compound & case & method & remark & binding energy of the occupied level numbered 2 from the HOMO, degenerate sets counted once [eV] & binding energy of the occupied level numbered 3 from the HOMO, degenerate sets counted once [eV] & binding energy of the occupied level numbered 4 from the HOMO, degenerate sets counted once [eV] \\
\hline
gaseous Al(OH) & name: hydroxoaluminium & G0W0@ωB97X-D3(BJ)//ωB97X-D3(BJ) & not checked against measurements & 12.2 & 18.2 & 30.5 \\